Calculated properties

With optB88-vdW, we obtain for tetragonal ZrTiGe (#139) an electronic density of states near the Fermi level (within about 0.2 eV) of 0.983 states/eV per atom and an E − E(P-62m) of 10.00 meV atom⁻¹. Calculations on zinc-blende BeSe (F-43m) (+1.5% biaxial strain in the (001) plane) with HSE06 yield a calculated band gap of 3.35 eV. As measured, unstrained BeSe (F-43m) has a band gap of 4.0 eV.